Calculations on gaseous WCl5(thf) (name: pentachloro(tetrahydrofuran)tungsten) with G0W0@ωB97X-D3(BJ)//ωB97X-D3(BJ) (remark: not checked against measurements) yield an ionization energy of occupied level 31, counted from the highest, degenerate levels grouped of 25.3 eV, an ionization energy of occupied level 32, counted from the highest, degenerate levels grouped of 26.0 eV and an ionization energy of occupied level 33, counted from the highest, degenerate levels grouped of 33.5 eV.